{"compound": "Si(100)-(2×1), with one H on each dimer atom, after 3.4 exchanges per nm² of H for F", "system": "one impact of a neutral 25 eV Ar atom, incident along the normal, on a line that passes 1.44 Å from F 1.5 Å above the top and 1.75 Å from Si at the top, slab at 0 K", "method": "PBEsol on r2SCAN geometries", "remark": "not checked against measurements; one trajectory, not a mean", "net energy change of the relaxed slab plus any departed species at rest, relative to the pristine slab and the free projectile [eV]": 2.21}
{"compound": "bare amorphous Al2O3", "system": "one impact of a neutral 50 eV Ar atom, incident along the normal, on a line that passes 0.83 Å from O 1.5 Å below the top and 1.21 Å from Al 1.9 Å below the top, slab at 0 K", "method": "r2SCAN+rVV10 on r2SCAN geometries", "remark": "not checked against measurements; one trajectory, not a mean; a learned potential made the glass", "post-impact energy change, relaxed slab holding the Ar plus departed species at rest, referenced to the pristine slab plus free projectile [eV]": 3.98}